Formula; Symmetry; measured; Method; Shear modulus [GPa]; Young's modulus of elasticity [GPa]; Poisson's ratio (μ); ρ [g/cm^3]; Bulk modulus (K) [GPa]; A_U
LaRhGeF; P4/nmm; -; DFT (r2SCAN); 56.9; 146; 0.28; 7.65; 109; 0.51
Zr3Ru; P4/mmm; -; DFT (r2SCAN); 58.8; 152; 0.29; 7.73; 121; 0.27
Zn4MnSe5; R3m; Zn0.8Mn0.2Se (alloy, wurtzite, P63mc): density = 5.0685 g/cm³ (X-ray density, X-ray diffraction); DFT (r2SCAN); 25.9; 68.3; 0.32; 5.10; 62.2; 0.80
CuCdF4; I4/mcm; -; DFT (r2SCAN); 36.7; 98.5; 0.34; 5.73; 103; 0.19
NiRh2Zn4; I4/mmm; -; DFT (r2SCAN); 72.3; 188; 0.30; 8.83; 155; 0.81
Na5AgGe2S7; C2/c; Na5AgGe2S7 (monoclinic): density = 2.912 g/cm³ (calculated from X-ray cell); DFT (r2SCAN); 14.5; 37.3; 0.29; 2.92; 29.4; 0.55
CaMg4V3O12; Cc; -; r²SCAN+U; 62.2; 160; 0.28; 3.51; 122; 0.08
Sr3Ga8; Immm; -; DFT (r2SCAN); 36.7; 88.8; 0.21; 5.31; 49.6; 0.36